First-principles data

| formula | space group | case | theory | remark | result |
|---|---|---|---|---|---|
| cubic LiPt₂ | No. 227 | (111) facet | GGA-PBE | - | surface formation energy 1.15 J/m^2 |
| cubic Y₂Ni₂O₇ | No. 227 | - | r²SCAN | - | density 5.73 g/cm3; E_compound − E_competing phases 16 meV atom⁻¹; cohesive energy per atom 5.68 eV atom⁻¹ |
| triclinic ZnNiSb₂F₁₆ | No. 2 | - | HSE | - | calculated E_gap 2.30 eV |
| orthorhombic KNb₂O₄ | No. 25 | (010) facet | r²SCAN | - | surface formation energy 0.55 J/m^2 |
| cubic PdGa₂ | No. 225 | - | r²SCAN | - | net magnetic moment μ 0.00 μ_B/atom |
| ballistically displaced Tl in InAs subjected to −2% strain | - | - | PBEsol Born-Oppenheimer dynamics | - | TDE 6.88 eV |
| tetragonal BaSc₄Au₄ | No. 129 | - | r²SCAN | - | calculated E_gap 0.00 eV |
| crystal of GaAs grown at anion share 0.5 and a temperature of 600 °C, with magnesium doping of 10^17.9 per cm³ | - | - | r²SCAN | an upper limit | log10 of the compensating charge concentration in cm⁻³ 12 |
| Li3BN2 | P42/mnm | - | HSE | - | calculated minimum vertical gap between the valence and conduction bands 5.24 eV |
| orthorhombic TlCuBeSe₂ | No. 26 | - | r²SCAN+rVV10 | - | atomic volume 19.7 A^3/atom |
| orthorhombic Cs₂IBr | No. 51 | Cs-site Ba | the study of a defect in HSE06 (on r²SCAN+rVV10's structures) | - | min(ET − EV, EC − ET) for the deepest defect level in HSE06 0.39 eV; donor ionisation energy E_CBM − ED from the HSE06 hybrid functional 0.39 eV |
| SiO2: α-quartz with 1 C and 2 H added, in charge state +2, structure 0f3d4d | - | - | PBEsol | - | energy relative to the starting structure -3.96 eV |
| tetragonal ScCu₃ | No. 139 | (100) facet | r²SCAN | - | surface formation energy 1.52 J/m^2 |
| AlN: AlN with 1 C and 3 O added, and 1 Al and 2 N removed, in charge state −1, structure c6dff5 | - | - | PBEsol | - | energy relative to the starting structure -2.61 eV |
| hexagonal GdHSe | No. 187 | - | r²SCAN | - | ΔEf -1.64 eV atom⁻¹ |
| orthorhombic RbSnI₂Cl | No. 62 | - | DD-r²SCANH with spin-orbit coupling | - | calculated E_gap 1.76 eV |